First-principles data

Task: estimate the r²SCAN result for a Ga atom (bonded to 5 O; 3.69 Å from the defect) at an O vacancy (charge 0; the missing O was bonded to 1 In, 2 Ga and 1 Zn; nearest metals In at 1.6 Å, Zn at 2.0 Å, Ga at 2.3 Å, Ga at 2.5 Å and Ga at 2.8 Å) in amorphous InGaZnO4 (remark: such values missed their lab check; a learned potential made the glass).
Answer: ⁷¹Ga quadrupolar coupling constant C_Q -14.7 MHz and EFG asymmetry parameter η 0.67